Ir substituted at the Ta position in non-crystalline Ta40W35Si25 (site average) was studied in PBEsol on r2SCAN geometries (remark: not checked against measurements; a learned potential made the glass; only 2 sites gave a value), where its substitutional energy with respect to bulk iridium and bulk tantalum equals -0.18 eV.

a single Cu adatom at an Ag-substituted A-type step of Cu(111), with every second edge atom replaced by Ag was studied in RPBE (remark: the same calculation in r2SCAN+rVV10 missed its lab check on metal adatoms; the added element's arrangement is assumed), where its adatom adsorption energy at the lower step edge, referenced to the isolated atom (negative if bound) equals -2.728 eV.